First-principles data

Q: What does r2SCAN+rVV10 with HSE06 band edges give for ML antimonene on a Mo(110) electrode (remark: this method failed a lab check: a barrier's change between two contacts, against spectra)?
A: The n-type SBH is 0.834 eV and the p-type SBH is 0.635 eV.